Computed values

DFT-PBEsol run on K2NiF4-type Sr2MoO4, compare: elements finished: volume calculated with the PBEsol functional = 13.75 Å³/atom, energy of formation ΔE_f (GGA-PBEsol) = -2.585 eV per atom, maximum atomic moment m_max at the PBEsol level = 0.00 μ_B
G0W0 with spin-orbit coupling run on hexagonal BaPb3O4 (#190) finished: computed E_gap = 3.19 eV
r²SCAN0 run on monoclinic Li2ZrO3 (C2/c) finished: net spin moment = 0.00 μ_B/atom
DFT (r2SCAN) run on cubic Co3SnB(100) (#221) finished: F adsorption energy (r2SCAN) = -0.647 eV